Calculated properties

Within r2SCAN on r2SCAN+rVV10 geometries, the reaction Ge-Se + HBr → Ge-Br + H-Se of one molecule with one Ge-Se bond in GeSe2 (amorphous) (for cleavage of one 2.5 Å bond selected for a low transition-state energy, where the attacked Ge has 3 Se neighbors and the departing Se has 2 Ge neighbors, with an Ge–Se–Ge angle of 93°) (remark: not checked against measurements; a learned potential made the glass) is found to have an initial-state energy (molecule next to the bond) referenced to the free gas and the bare glass of -0.15 eV.